r2SCAN meta-GGA gives GaIn4P5 (Imm2, #44) a hole eff. mass (directional harmonic avg.) of 0.196 m0.